First-principles data

| compound | space group | functional | result |
|---|---|---|---|
| monoclinic Mn2O(PO4) | C2/c | HSE06 | calculated minimum direct band gap 1.87 eV |
| monoclinic CoPd2F9 | C2 | r2SCAN+U | calculated minimum direct band gap 0.12 eV |
| trigonal LiTlHfCl6 | P-31c | HSE06 | calculated minimum direct band gap 4.58 eV; calculated band gap including spin-orbit coupling 4.21 eV; calculated min. direct gap (incl. SOC) 4.43 eV |
| tetragonal K3BeCl5 | I4/mcm | r2SCAN+rVV10 | calculated minimum direct band gap 6.12 eV |